Computed values

formula & space group & system & theory & result \\
\hline
calcite-type magnesium carbonate & - & - & HSE06 & calculated band gap 7.09 eV \\
Zr4Al5C7 & P63/mmc & - & r2SCAN+rVV10, for the best-conducting or the mean polarisation & energy of the lowest plasmon for the best-conducting or the mean polarisation 1.48 eV \\
stannite ZnCu$_{2}$SiTe$_{4}$ & I-42m & temperature: 600, bands: hse06, carriers: electrons, doping: 19 & strained cells' levels (r2SCAN, without spin-orbit coupling) & electrons' deformation potential 4.1 eV \\
Al2VO5 & Cmcm & - & r2SCAN+U & density 3.82 g/cm³; energy above competing phases 41 meV/atom \\
Be2SiO4 & R-3 & - & Slack's formula on r2SCAN's elastic constants & lattice thermal conductivity at 300 K by Slack's formula 9.4 W/(m K) \\
Sn$_{2}$HgSe$_{3}$ & R3m & - & HSE06 & calculated band gap 0.51 eV \\
Al$_{2}$IrW$_{2}$(1 1 0) & I4/mmm & - & r2SCAN & surface energy 2.00 J/m² \\
Ir4Sn7Ge & P-43m & - & r2SCAN & ratio of the second-greatest to the greatest of the three principal plasma energies 1; share of sunlight that a flat surface absorbs 40 %; transmittance of daylight through a film 10 nm thick 36 %; plasmonic quality −ε1/ε2 at 633 nm 0.26; reflectance at 633 nm 51 %; contrast of the reflectance between polarisations at 633 nm 0 points \\